Simulation summary

Calculations on CsPbTaO5 (C2/m) with r2SCAN yield a theoretical band gap of 1.53 eV. Calculations on B1 Be2 Ga1 S5 (P1) with HSE06 yield a theoretical band gap of 3.65 eV. Calculations on Fe2 N2 Rb1 (I4/mmm) with r2SCAN yield a theoretical band gap of 0.00 eV. Calculations on Au1 Cl1 Cs1 I2 (I4/mmm) with HSE06 yield a theoretical band gap of 1.01 eV.